Ge7C (P-43m), +3% biaxial strain in the (001) plane, other dimensions held by DFT-PBE => DOS within ~0.2 eV of EF 0.118 states/eV per atom